At the r2SCAN on HSE06 geometries level, a Sc–vacancy defect pair (Sc(Mg)–Va(O)) in MgO (magnesium oxide) (Fm-3m) (charge 0, spin 1/2, about C2v symmetry, nucleus: O with 5 Mg at 2.07 to 2.11 Å and 1 Sc at 2.25 Å, 2.25 Å from the atom with the most spin) shows a quadrupole coupling eQVzz/h of ¹⁷O of -0.33 MHz and a net spin on the atom (in its Voronoi cell) of 0.018 electrons. At the r2SCAN on HSE06 geometries level, N on O's site next to a vacancy of O in ZrSiO4 (I41/amd) (charge +2, spin 1/2, about Cs symmetry, nucleus: O with 1 Si at 1.63 Å and 2 Zr at 2.15 to 2.29 Å, 2.89 Å from the atom with the most spin, mean of 2 alike) (remark: in a test radical the isotropic part was over 25% off the all-electron value) shows an isotropic ¹⁷O hyperfine coupling a of -2.19 MHz and an axial ¹⁷O hyperfine coupling b (A∥ = a + 2b) of -2.51 MHz. According to PBEsol at r2SCAN's lattice, a B–N defect pair (B(Al)–N(i)) in wurtzite aluminum nitride (charge +2, Cs symmetry, local vibrational mode: the 3rd highest of 5) has a harmonic wavenumber of 969 cm-1. According to r2SCAN ΔSCF on r2SCAN+rVV10 geometries, a Si atom (in C6H18N3Si; bonded to H and 3 N, and to N of the surface) of reacted SiH(NMe2)3 (split into C6H18N3Si (on N and Si) and H (on N)) on clean β-Si3N4(0001) slab (surface coverage 0.67 nm⁻²) (remark: its lab check passed, but had no case like this; the surface is metastable, as it has a lower form; other products may be lower) has a core-level Si 2p3/2 binding energy (from the vacuum level of the adsorbate-free surface, calibrated to one measured line) of 107.41 eV, a core-level Si 2p3/2 binding-energy shift (relative to the substrate's own line) of 0.60 eV, an initial-state part of the Si 2p3/2 shift (relative to the substrate's own line) of 0.62 eV and a final-state (screening) part of the Si 2p3/2 shift (relative to the substrate's own line) of -0.02 eV. According to BEEF-vdW on rescaled rev-vdW-DF2 geometries, inward S diffusion at the ε-TaN(10-11) surface with N termination (1.2 S atoms/nm² coverage, out of the favoured surface site into the favoured site 2.15 to 4.3 Å below the surface) (remark: not checked against measurements; the saddle leads to a state with a displaced host atom) has an overall barrier (without zero-point energy) of 9.66 eV. According to r2SCAN-D4//ωB97X-D3(BJ), the gas-phase reaction CoCp(CO)2 + Si(OH)(OSiH3)3 → Co(OH)(CO)2 + Si(OSiH3)3(cyclo[CHCHCHCHCH]) (second reactant: a molecular model of a lone silanol; surface modeled: silica) (remark: not checked against measurements; another of the model's groups binds in the highest saddle, which may lie too low) has an activation enthalpy at 298 K (from separated reactants, singlet path) of 265.0 kJ/mol. According to ωB97M-V/SMD//B3LYP-D4, the first intermediate in the aqueous cleavage of the Si-C bond of SiF3-C≡CH (a cluster model of a low-k film, as made or after a plasma) by water (3 further explicit waters, in pure water, associative path; at this point: adduct) has a Si-C Wiberg bond order (bond to the leaving group) of 0.73, an intrinsic atomic orbital charge on the central Si of 1.95 e, an intrinsic atomic orbital charge on the leaving C of -0.49 e and a Si-O Wiberg bond order (new bond) of 0.58. At the RPBE//rev-vdW-DF2 level, Rh(MeCp)(chd) adsorbed on Rh(211) precovered with 7.3 CO per nm² (1.78 nm² cell, chd: 1,3-cyclohexadiene) (remark: the same calculation in rev-vdW-DF2 missed its lab check on clean surfaces) shows an adsorption energy (negative if bound) of 1.14 eV. According to HSE06, K replacing Zr in HfZrO4 (HZO) (Cmmm) has a highest stable charge of 1 e and a lowest stable charge of -3 e. At the harmonic transition-state theory on r2SCAN+rVV10//rev-vdW-DF2 level, the dissociation of adsorbed HCl into adsorbed Cl and H on the Si-terminated NiSi2(111) surface precovered with 15.6 Ni per nm² (A = 1.15 nm²) (remark: the same calculation in rev-vdW-DF2 missed its lab check on clean surfaces' barriers) shows a log10 of the forward rate constant in s⁻¹ (200 °C) of 12.0, a log10 of the forward rate constant in s⁻¹ (300 °C) of 11.9, a log10 of the forward rate constant in s⁻¹ (400 °C) of 11.9, a log10 of the backward rate constant in s⁻¹ (300 °C, per site at unit coverages) of 7.7 and a log10 of the reaction probability per collision from the gas (300 °C) of 0.0. According to r2SCAN on r2SCAN+rVV10 geometries, S-substituted 2H-MoSe2 (P63/mmc, 1% of Se replaced, N_S = 3.2×10²⁰ cm⁻³) (bulk layered structure, periodically repeated neutral impurities, r2SCAN+rVV10 lattice of the pure host, spin-orbit coupling not included) (remark: not checked against measurements) has a dopant scattering potential for electrons (rms matrix element times cell volume, between states 0.76 Å⁻¹ apart and 0.00 eV from the band edge) of 2 eV Å³. At the DD-r2SCAN level, a Sc–N defect pair (Sc(Ga)–N(i)) in wurtzite gallium nitride (P63mc) (most stable geometry for each charge state) (remark: not checked against measurements) shows a relaxation volume (charge -1, Fermi level at the valence band top) of 16.4 Å³, a relaxation volume (charge -1, Fermi level at the conduction band bottom) of 10.4 Å³, a slope of the formation energy with tensile biaxial strain in the (001) plane (charge -1, Fermi level at the valence band top) of -402 meV/%, a slope of the formation energy with tensile strain under uniaxial stress along [100] (charge -1, Fermi level at the valence band top, minimum over orientations) of -208 meV/% and a slope of the formation energy with tensile strain under uniaxial stress along [100] (charge -1, Fermi level at the valence band top, maximum over orientations) of -77 meV/%. At the LAK on r2SCAN geometries level, a Ga atom (bonded to 3 O and 1 H; to 4 O without the defect; 1.79 Å from the defect) at an O vacancy holding two H (charge +2; as one H on metal and a hydroxyl; the missing O was bonded to 1 In and 2 Ga; nearest metals Ga at 1.8 Å, Ga at 1.9 Å, In at 2.5 Å, Ga at 3.2 Å and Ga at 3.6 Å) in amorphous In-Ga-O with In:Ga = 1:5 (remark: such values missed their lab check; a learned potential made the glass) shows a quadrupole coupling C_Q of ⁷¹Ga of 43.9 MHz. At the r2SCAN level, an H atom (neighbours Ga at 1.53 Å (which has 3 O); nearest O at 2.55 and 2.57 Å) at interstitial H (charge -1; as H on metal; nearest metals Ga at 1.5 Å, Ga at 2.4 Å, Ga at 2.8 Å, Ga at 3.1 Å and Ga at 3.3 Å) in amorphous In-Ga-Zn oxide (In:Ga:Zn = 2:3:1) (remark: such values missed their lab check, which had only other elements; a learned potential made the glass; usually not the lowest form at this charge; includes a lasting rearrangement of the glass) shows a quadrupole coupling C_Q of ²H of 0.083 MHz and a field-gradient asymmetry η of 0.11. According to r2SCAN, a Ga atom (bonded to 6 O; to 5 O without the defect; 2.99 Å from the defect) at an O vacancy (charge 0; the missing O was bonded to 1 In and 2 Ga; nearest metals Ga at 1.6 Å, In at 1.7 Å, Ga at 1.9 Å, Ga at 3.0 Å and Ga at 3.4 Å) in amorphous In-Ga-O with In:Ga = 1:2 (remark: not checked against measurements; a learned potential made the glass; with the core hole its sign may differ) has an initial-state Ga 1s binding-energy shift (relative to its element's mean in the defect-free film) of -0.14 eV and an initial-state Ga 1s binding-energy shift (relative to the same atom without the defect) of -0.16 eV. At the r2SCAN molecular dynamics level, the recoil ejection of H from the surface of initially clean asymmetric-dimer Si(100)-p(2×2) with H added to a coverage of 5.1 × 10¹⁴ atoms/cm² (PKA: outermost H with 1 H–Si bond to the surface, E_PKA = 3.707 eV, direction: outward normal, cell: 1.18 nm², temperature: 0 K, one trajectory) shows a kinetic energy of the H along the normal (at 2.13 fs) of 2.61 eV, a kinetic energy of the H along the normal (at 4.93 fs) of 1.20 eV, a kinetic energy of the H along the normal (at 9.1 fs) of 0.53 eV and a kinetic energy of the H along the normal (at 15.05 fs) of 0.26 eV. According to r2SCAN, magnesium and tungsten co-doped zinc blende GaN, 25 at.% Mg and 8.33 at.% W on the cation sublattice (zero stress, one Ga32Mg12W4N48 special quasirandom structure (SQS)) (remark: the same calculation in HSE06 missed its lab check) has a theoretical band gap (counting any defect levels) of 1.37 eV. At the HSE06 level, a Sr–vacancy defect pair (Sr(Hf)–Va(O)) in m-hafnium oxide (charge -1, spin 1/2, on the O site with 3 Hf at a mean 2.08 Å, about C1 symmetry, nucleus: Hf with 6 O at 1.98 to 2.24 Å, 3.56 Å from the atom with the most spin) (remark: hardly checked against measurements for such a metal; the orbital term is left out, and may be large; the isotropic part lacks core polarization) shows an isotropic ¹⁷⁷Hf hyperfine coupling a of 130 MHz and an axial ¹⁷⁷Hf hyperfine coupling b (A∥ = a + 2b) of 11.8 MHz. According to r2SCAN+rVV10, the band of the bend of IrH bonded to 9 Ir (the lower in wavenumber of 2 such; 3 modes per cell) at the reacting site after the step H2 → H* + H* (H2 dissociates at a bond to H) on bare Ir(111) (1.0 nm² cell) (remark: such values missed their lab check in r2SCAN+rVV10; the product may have lower forms) has a harmonic wavenumber of the band's lowest mode of 396 cm-1 and a harmonic wavenumber of the band's highest mode of 403 cm-1. According to rev-vdW-DF2, the reaction Ru(MeCp)2* → Ru(cyclo[C(CH2)CHCHCHCH])(MeCp)* + H* on Ru(0001) precovered with 10.1 H per nm² (A = 1.59 nm²) (remark: the search may have missed a lower arrangement of the layer) has a C-H distance in the transition state (breaking bond) of 1.46 Å, a magnitude of the transition state's imaginary frequency (rigid slab) of 924 cm-1, a net Bader charge on the adsorbate in the transition state of -0.02 e and a zero-point correction to the forward barrier of -0.13 eV. According to LDA, polar orthorhombic (Pca21) HfO2 with N on 3.12% of the anion sites and compensating vacancies on 1.56% of the O sites (Hf32O61N2 cell, energetically most favorable orientation of this phase when held to the polar phase's (111) plane at +2% equibiaxial strain) (remark: not checked against measurements) has an energy relative to the polar Pca21 film of 0.0 meV per formula unit. According to HISS, an undercoordinated C site (one dangling bond, three bonds to Si) occupied by Sb instead of C near the interface of SiO2 on {0001}-oriented 4H-SiC (depth 1.0 Å in the 4H-SiC, SiO2 on C-face (000-1), interface 2) (remark: one site in one model; its depth differs with its charge; not checked against measurements) has a passivation reaction energy (negative if exothermic) exchanging atoms with rhombohedral Sb and graphite (Fermi level at mid-gap of 4H-SiC) of 1.76 eV. At the RPBE//rev-vdW-DF2 level, SiCl4 on Co/Si-terminated CoSi(100) in the presence of preadsorbed CH2CHCH2 (3.4 × 10¹⁴ cm⁻²) (A = 1.17 nm²) (remark: the same calculation in rev-vdW-DF2 missed its lab check on clean surfaces) shows an adsorption energy (negative if bound) of 0.35 eV. At the r2SCAN-D4/SMD//B3LYP-D4 level, the aqueous oxidation of the Si-As bond of SiF3-AsH2 (a cluster model of arsenic-doped silicon) by HO2⁻ (reactants plus 3 explicit H2O, etchant conc. 1 M, multistep oxidative route) (remark: this method missed its lab check) shows a Gibbs energy barrier at 25 °C (largest rise from the reactants or any minimum reached first) of 23.7 kJ/mol and a log10 of the Eyring rate per bond in s⁻¹ (25 °C, 1 mol/L of etchant) of 8.6.